DFT results

1. Ti₂Ge (#140), (101) facet, film 15.6 angstroms in thickness: LDA electronic density of states near the Fermi level (within about 0.2 eV) 0.768 states/eV per atom
2. Mg₂In₇ (#162): HSE06 (remark: doubtful) electronic density of states near the Fermi level (within about 0.2 eV) 0.298 states/eV per atom
3. ZrCoGe (#129), (100) facet, film 7.6 angstroms in thickness: PBEsol electronic density of states near the Fermi level (within about 0.2 eV) 0.743 states/eV per atom
4. Mn2Fe3Pd3Ni2 (P4mm): HSE06 (remark: not the ground state) electronic density of states near the Fermi level (within about 0.2 eV) 0.347 states/eV per atom, spin polarization near EF -40.97 %, largest atomic spin magnetic moment 4.318 Bohr magnetons
5. Hf₂TiN (#71), (010) facet, film 8.1 angstroms in thickness: vdW-DF2 electronic density of states near the Fermi level (within about 0.2 eV) 0.840 states/eV per atom
6. Pt₂Te (#194), (0001) facet, film 13.0 angstroms in thickness: PBEsol electronic density of states near the Fermi level (within about 0.2 eV) 0.378 states/eV per atom
7. FeZn₂ (#141), (001) facet, film 16.3 angstroms in thickness: PBEsol electronic density of states near the Fermi level (within about 0.2 eV) 0.607 states/eV per atom, spin polarization near EF -48.26 %, largest atomic spin magnetic moment 2.314 Bohr magnetons
8. Sr₆MgAg, (100)-oriented film, t_film ≈ 9 Å, surface ∥ parent {110}_tet, In replacing the outermost Mg: PBEsol (remark: doubtful) electronic density of states near the Fermi level (within about 0.2 eV) 1.301 states/eV per atom
9. MnPd₃Al₄ (#123), (110) facet, film 6.3 angstroms in thickness: r²SCAN electronic density of states near the Fermi level (within about 0.2 eV) 0.433 states/eV per atom, spin polarization near EF -5.68 %, largest atomic spin magnetic moment 3.981 Bohr magnetons
10. Sc₆Au₅Ga (#65), (010) facet, film 7.1 angstroms in thickness: r2SCAN+SOC (remark: doubtful) electronic density of states near the Fermi level (within about 0.2 eV) 0.776 states/eV per atom
11. Zr₃Co₂PtAl₃ (#189), (10-10) facet, film 6.0 angstroms in thickness: HSE06 electronic density of states near the Fermi level (within about 0.2 eV) 0.792 states/eV per atom
12. ordered GaP₀.₅As₀.₅, (0001)-oriented film, ca. 13 Å thick, outermost gallium exchanged for indium: rMGGAC (remark: doubtful: the run may have ended in a false, metastable or unconverged electronic or spin state) electronic density of states near the Fermi level (within about 0.2 eV) 0.555 states/eV per atom